Computed values

| Compound | Symmetry | Case | Method | Remark | Result | expt. |
|---|---|---|---|---|---|---|
| Ta3Nb4VN8 | Cm | neutral V-on-Nb antisite (site 4 of 4), 32-atom cell | DFT-PBE | - | electronic density of states near the Fermi level (within about 0.4 eV) 0.130 states/eV per atom | - |
| orthorhombic PdSi | - | (010) surface plane, slab thickness = 5.2 Å | DFT-r2SCAN | - | vacuum work function 4.62 eV | - |
| NiBr2 | R-3m | sheet, 1 layer | HSE03 | doubtful: the run may have ended in a false, metastable or unconverged electronic or spin state | electron affinity χ 4.07 eV | - |
| CuHf2Sb3 | P-4m2 | neutral Sb vacancy (5-fold site), 24-atom cell, from the pure elements | MACE-MPA-0 (machine-learned potential) | - | E_form 2.66 eV | - |
| In2TeS | Pmn2_1, no. 31 | (100) surface plane, slab thickness = 6.3 Å | DFT-HSE06 | doubtful: the step to a band edge, which was taken from another method's bands, may not hold here | calculated energy gap 0.74 eV | - |
| Mg4HfZrO8 | C2/m, no. 12 | Hf_{Mg}^0 defect (4-fold site), 28 atoms per supercell, pure elements as reference | PET-OMat-S+D3(BJ) (machine-learned potential) | - | E_form 1.89 eV | - |
| HfTiZrSe4Te2 | Cm, no. 8 | - | rev-vdW-DF2 | - | electronic density of states near the Fermi level (within about 0.4 eV) 0.286 states/eV per atom; excess enthalpy over a mechanical mixture of C2/m Hf2ZrSe4Te2 and C2/m Ti2ZrSe4Te2 4.261 meV/atom | - |
| In3AlN3Sb | Pmm2, no. 25 | Al_{Sb}^0 defect, 32 atoms per supercell, pure elements as reference | PBE+D4 | - | E_form 0.26 eV | - |
| Heusler CuAuZn2 | Fm-3m | - | DFT-PBE | doubtful: the cell and its end members may not have kept one structure | excess enthalpy over a mechanical mixture of Pm-3m CuZn and Pm-3m AuZn 3.378 meV/atom | - |
| GaAs | - | (110) surface plane, slab thickness = 12.2 Å | DFT-PBEsol | - | calculated lowest direct bandgap 0.952 eV | bulk GaAs (zincblende, F-43m): band gap 1.4 eV |
| rock-salt HfN | - | (110) surface plane, slab thickness = 6.4 Å | DFT-PBE | doubtful | electronic density of states near the Fermi level (within about 0.2 eV) 0.402 states/eV per atom | - |
| Ti2Mo2CN3 | Imm2, no. 44 | - | MACE-MPA-0 (machine-learned potential) | without LO-TO splitting | highest-frequency Γ mode without LO–TO splitting 523 cm^-1 | - |